DFT results

Na3Al3(BO3)4 (I-43d)
functional: r2SCAN meta-GGA
net magnetic moment μ: 0.0 μB per atom

Na2AgSbS3 (P21/m)
functional: r2SCAN meta-GGA
net magnetic moment μ: 0.0 μB per atom

monoclinic NaB3O5 (sodium triborate) (C2)
functional: r2SCAN+rVV10
net magnetic moment μ: 0.0 μB per atom

orthorhombic CsCuCd2Se3 (Ama2)
functional: r2SCAN+rVV10
net magnetic moment μ: 0.0 μB per atom

orthorhombic CaZn (Cmcm)
functional: r2SCAN meta-GGA
net magnetic moment μ: 0.0 μB per atom

tetragonal PrSmO2Te (P4/nmm)
functional: r2SCAN meta-GGA
remark: 4f moments left out
net magnetic moment μ: 0.0 μB per atom

KCaI3 (R-3c)
functional: r2SCAN+rVV10
net magnetic moment μ: 0.0 μB per atom

CsTaN2 (I-42d)
functional: r2SCAN+rVV10
net magnetic moment μ: 0.0 μB per atom

rhombohedral CaGaBr3 (R3c)
functional: optB86b-vdW
net magnetic moment μ: 0.0 μB per atom

orthorhombic Ba3AsN (Pnma)
functional: r2SCAN meta-GGA
net magnetic moment μ: 0.0 μB per atom

tetragonal RaSrSb (I4/mmm)
functional: DFT (PBEsol)
net magnetic moment μ: 0.0 μB per atom

trigonal La3MgGa3Si2O14 (P321)
functional: DFT (PBEsol)
net magnetic moment μ: 0.0 μB per atom

orthorhombic WOCl3 (tungsten(V) oxytrichloride) (Imm2)
functional: r2SCAN+rVV10
net magnetic moment μ: 0.0 μB per atom

hexagonal YPdIn (P-62m)
functional: r2SCAN meta-GGA
net magnetic moment μ: 0.0 μB per atom

tetragonal Pb2(CO3)I2 (P4/mbm)
functional: r2SCAN+rVV10
net magnetic moment μ: 0.0 μB per atom

Rb2Cu2ZrS4 (C2/m)
functional: HSE06 hybrid DFT
net magnetic moment μ: 0.0 μB per atom

rhombohedral NaTi3N4 (R-3m)
functional: r2SCAN meta-GGA
net magnetic moment μ: 0.0 μB per atom

cubic Na2LiCrF6 (Fm-3m)
functional: r2SCAN+U
net magnetic moment μ: 0.0 μB per atom

orthorhombic NaPtGa (Pnma)
functional: r2SCAN meta-GGA
net magnetic moment μ: 0.0 μB per atom

tetragonal ordered Hg0.5Zn0.5Te (P-4m2)
functional: r2SCAN+rVV10
net magnetic moment μ: 0.0 μB per atom

rhombohedral RaBaTi2O6 (R3m)
functional: r2SCAN meta-GGA
net magnetic moment μ: 0.0 μB per atom

orthorhombic Na4In2O (Cmmm)
functional: r2SCAN meta-GGA
net magnetic moment μ: 0.0 μB per atom

triclinic Li2AgBiSe3 (P-1)
functional: r2SCAN+rVV10
net magnetic moment μ: 0.0 μB per atom

tetragonal Th2N2ClF (P4/nmm)
functional: r2SCAN+rVV10
net magnetic moment μ: 0.0 μB per atom